Computed values

BeCo23O24 (P1) by r2SCAN+U -> mass per unit volume 5.19 g cm⁻³, signed distance to the hull of all other phases (positive above) 10 meV per atom
Cu2 Ge1 Hg1 Se2 Te2 (C2), (111) slab by r2SCAN+rVV10 -> E_surf 0.50 J/m^2